Simulation summary

orthorhombic Mg7S6Se (Imm2), Sb(S) (site 2 of 3), 8.33% Sb doping | DFT-r2SCAN | total spin magnetic moment of the cell 1 μ_B | maximum local spin moment 0.293 μ_B
monoclinic Zr3GeSi2N8 (Pm) | HSE06@PBE | calculated VBM–CBM gap 3.35 eV
monoclinic W2Mo2SeSTe6 (Cm) | optB88-vdW | atomic volume 25.6 Å3/atom
(100)-oriented tetragonal gallium aluminum phosphide GaAl4P5 surface (I-4m2), film 5.8 angstroms in thickness | DFT-PBE | surface energy γ 0.92 J/m^2